Simulation summary

Q: What does PBEsol give for Ga3BN3As (Cm) (at 9 GPa)?
A: The density of states within about 0.2 eV of the Fermi energy is 0.205 states/eV per atom.

Task: estimate the HSE06 result for Hf2TaW6 (C2/m).
Answer: density of states within about 0.2 eV of the Fermi energy 0.629 states/eV per atom

Q: What does WC give for VSi (Fm-3m)?
A: The density of states within about 0.2 eV of the Fermi energy is 0.996 states/eV per atom and the average electron speed at the Fermi level is 3.567 10⁵ m/s.

Task: estimate the r2SCAN result for GaBiO (R-3m).
Answer: density of states within about 0.2 eV of the Fermi energy 0.328 states/eV per atom

Q: What does rMS-RPBEl give for CaCuO2 (P4/mmm) (+3.6% shear strain between [001] and [100])?
A: The density of states within about 0.2 eV of the Fermi energy is 0.176 states/eV per atom, the average electron speed at the Fermi level is 6.796 10⁵ m/s, the total energy per atom referenced to zero strain is 1.687 meV per atom and the σ_shear is 1.274 GPa.

Q: What does vdW-DF-cx give for ZrW2MoSi4 (C2/m)?
A: The density of states within about 0.2 eV of the Fermi energy is 0.569 states/eV per atom.

Q: What does PBEsol give for ordered Ge2.5Si0.5C2 (Cm)?
A: The density of states within about 0.2 eV of the Fermi energy is 0.218 states/eV per atom.

Task: estimate the TM result for Sc2OS2 (P4/nmm).
Answer: density of states within about 0.2 eV of the Fermi energy 0.184 states/eV per atom